[PET-MAD-S 1.6 (machine-learned potential)] SnGe2WO8 (Cmm2, orthorhombic) (remark: without LO-TO splitting): highest zone-center phonon = 781 cm⁻¹
[PBE+D3(BJ)] ReMoS2Te2 (P3m1): volume = 19.9 Å³ per atom